Calculated properties

GGA-PBEsol predicts that V8NiPd (Cmmm, orthorhombic) has a density of states N(E) averaged over approximately EF ± 0.4 eV of 1.288 states/eV per atom, a Hill-averaged shear modulus GH of 34.19 GPa, an E_VRH of 97.20 GPa, a Γ-point frequency of the computational cell's topmost phonon branch of 311.2 cm^-1, an isotropic Poisson ratio (VRH) of 0.421 and a vL (polycrystal) of 5.847 km/s.
optPBE-vdW gives SrLuCo4Ge4 (Cmmm, orthorhombic) a density of states N(E) averaged over approximately EF ± 0.4 eV of 0.705 states/eV per atom.
r²SCAN gives VPd3 (P4/mmm, tetragonal) a density of states N(E) averaged over approximately EF ± 0.4 eV of 0.928 states/eV per atom and a Γ-point frequency of the computational cell's topmost phonon branch of 266.8 cm^-1.
HSE06 predicts that MnIr3 (P4/mmm, tetragonal) (remark: not the ground state) has a density of states N(E) averaged over approximately EF ± 0.4 eV of 0.713 states/eV per atom and a maximum atom-resolved spin moment of 3.993 Bohr magnetons.
HSE12s predicts that MgLaMn2Al (F222, orthorhombic) has a density of states N(E) averaged over approximately EF ± 0.4 eV of 0.497 states/eV per atom and a spin polarization near the Fermi level of 15.30 %.
PBEsol+U gives Ag3O (P-31m, trigonal) a density of states N(E) averaged over approximately EF ± 0.4 eV of 0.220 states/eV per atom.
GGA-PBEsol predicts that FeBe3 (P4/mmm, tetragonal) (+1.6% uniaxial strain along [110]) (remark: not the ground state) has a density of states N(E) averaged over approximately EF ± 0.4 eV of 0.540 states/eV per atom, a Γ-point frequency of the computational cell's topmost phonon branch of 598.0 cm^-1, a maximum atom-resolved spin moment of 1.065 Bohr magnetons, an E_strain of 1.795 meV per atom and an axial stress under uniaxial loading (tensile positive) of 3.680 GPa.
HSE06 predicts that Ti3CuN2 (P63/mmc) (on the lattice of Ti3ZnN2) has a density of states N(E) averaged over approximately EF ± 0.4 eV of 0.442 states/eV per atom.
GGA-PBEsol gives V3CuAg (Cmcm, orthorhombic) a density of states N(E) averaged over approximately EF ± 0.4 eV of 0.813 states/eV per atom, a Hill-averaged shear modulus GH of 56.19 GPa, an E_VRH of 152.2 GPa, a Γ-point frequency of the computational cell's topmost phonon branch of 310.8 cm^-1, a formation energy referenced to the I4/mmm phases of V3Ag2 and V3Cu2 of 48.28 meV per atom and an isotropic Poisson ratio (VRH) of 0.354.
LDA predicts that PbGe12Si3 (P3m1, trigonal) has a density of states N(E) averaged over approximately EF ± 0.4 eV of 0.105 states/eV per atom.
optPBE-vdW gives Zr4V3CrGe4 (C2/m, monoclinic) (at 15 GPa) a density of states N(E) averaged over approximately EF ± 0.4 eV of 0.496 states/eV per atom.
SOGGA gives Sn3Si11 (I-4m2) a density of states N(E) averaged over approximately EF ± 0.4 eV of 0.077 states/eV per atom.